First-principles data

antifluorite magnesium plumbide (110), film thickness 4.9 Å by DFT (r2SCAN) (remark: doubtful: it includes the strain energy of another functional's geometry) => surface energy σ 0.55 J/m^2